Simulation summary

α-GaN, Zn_Ga-F_i, defect charge of 0 / r2SCAN (remark: such values missed their lab check, which had only other elements) / initial-state Ga 2p binding-energy shift from the perfect crystal (one atom 2.9 Å from the defect's centre) -0.10 eV / initial-state Ga 2p binding-energy shift from the perfect crystal (mean over 2 atoms 3.1 Å from the defect's centre) 0.26 eV / initial-state Ga 2p binding-energy shift from the perfect crystal (one atom 3.3 Å from the defect's centre, the lower in value of 2 sorts there) -0.11 eV / initial-state Ga 2p binding-energy shift from the perfect crystal (one atom 3.3 Å from the defect's centre, the higher in value of 2 sorts there) 0.24 eV / initial-state Ga 2p binding-energy shift from the perfect crystal (one atom 3.4 Å from the defect's centre) -0.16 eV / initial-state Ga 2p binding-energy shift from the perfect crystal (one atom 3.6 Å from the defect's centre, the lower in value of 2 sorts there) -0.11 eV